Calculated properties

With r2SCAN, we obtain for HfIrPd2 (P4/mmm) a Drude plasma frequency of 4.49 eV, an rms Fermi velocity ⟨v_F²⟩^(1/2) of 3.93 ×10⁵ m/s, a ρλ of 11.6 ×10⁻¹⁶ Ω m², an ω_p,min of 4.15 eV, a maximum Drude plasma frequency of 5.12 eV and a product of bulk resistivity and mean free path (ρ_0λ) along the optimal axis of 8.27 ×10⁻¹⁶ Ω m².

Calculations on As2 Ba4 Bi1 (#122) with r²SCAN+rVV10 yield an absolute value of the nuclear quadrupole coupling constant of bismuth of 18.4 MHz, a highest ν_NQR(Bi) of 3.06 MHz, a V_zz(As) of -4.24 ×10²¹ V/m², an electric field gradient asymmetry η at the arsenic nucleus of 0.18, an absolute value of the nuclear quadrupole coupling constant of arsenic of 31.9 MHz and a highest ν_NQR(As) of 16.0 MHz.